A germanium-for-hafnium substitution (Ge(Hf)) in ordered Hf0.5Zr0.5O2 (#7) (net spin 1 μB at charge +1 and 0 μB at charge 0) was studied in DD-r2SCAN (remark: the host also self-traps holes; such values missed their lab check), where its E_abs for hole photoemission to the valence band from q = +1 (vertical) equals 2.60 eV.